Simulation summary

- V_O–2H complex near the a-Al₂O₃/bixbyite In₂O₃(001) interface, depth in a-Al₂O₃ = 5.2 Å, relative to interface 1: DFT (r2SCAN) (remark: one site in one model; the passivant doesn't stay bonded at the defect; includes a wider rearrangement of the stack; the same calculation in HSE06 missed its lab check) transition level above valence band of bixbyite In2O3 (+4/+2) 1.54 eV